First-principles data

When a (011)-oriented surface of Nb3Ho2Si4 [Pnma] is calculated with r²SCAN, the work function is 3.67 eV.

We ran r²SCAN+rVV10 on a (105)-oriented surface of SnLa4Te3 [I4/mmm] and found that its work function is 2.95 eV.

We ran r²SCAN on a (102)-oriented surface of NiSi3P4 [I-42m] (treated as non-magnetic) and found that its work function is 4.83 eV.

We ran r²SCAN on a (11-21)-oriented surface of SnHfCu2 [P63/mmc] and found that its work function is 4.33 eV.